Simulation summary

tetragonal YFeB (P4/nmm, no. 129) by PET-OMat-S (machine-learned potential) => formation energy -0.4 eV/atom
monoclinic MgCd3Hg2Te6 (C2, no. 5) by r²SCAN => formation energy -0.5 eV/atom
tetragonal Sc2HfZrRh12 (I4/mmm, no. 139) by r²SCAN => formation energy -0.7 eV/atom
orthorhombic VFeCoAg (Pmmm, no. 47) by GGA-PBEsol (remark: doubtful) => formation energy 0.2 eV/atom
tetragonal FeGeAl (I4mm, no. 107) by LDA => formation energy -0.3 eV/atom
cubic Co7Al (Fm-3m, no. 225) by WC (remark: doubtful: it includes the strain energy of another functional's geometry) => formation energy -0.1 eV/atom
tetragonal RhPdNi2Ge2 (P4mm, no. 99) by LDA (remark: doubtful: it includes the strain energy of another functional's geometry) => formation energy -0.5 eV/atom
orthorhombic Rh7Pt (Fmm2, no. 42) by LDA (remark: doubtful: it includes the strain energy of another functional's geometry) => formation energy 0.0 eV/atom
rhombohedral NiMoH6 (R-3m, no. 166) by SOGGA => formation energy 0.2 eV/atom
rhombohedral SbGaN2 (R-3m, no. 166) by LDA => formation energy 0.1 eV/atom
orthorhombic In5GaP3Sb3 (Pmm2, no. 25) by SevenNet-l3i5 (machine-learned potential) => formation energy -0.2 eV/atom
orthorhombic CH3GeNO (Pnma, no. 62) by r2SCAN+D3(BJ) => formation energy -0.2 eV/atom
CaBi2S4 (R-3m) by LDA => formation energy -1.1 eV/atom
orthorhombic ordered Ta0.5Nb0.5W3 (Cmmm, no. 65) by GGA-PBEsol (remark: doubtful: it relaxed to a cell whose proportions differ from the given one's by over 8%) => formation energy -0.1 eV/atom
monoclinic Ca2Sb2O7 (P21, no. 4) by GGA-PBEsol => formation energy -2.1 eV/atom
rhombohedral CoAg6 (R-3m, no. 166) by r²SCAN (remark: doubtful: it includes the strain energy of another functional's geometry) => formation energy 0.2 eV/atom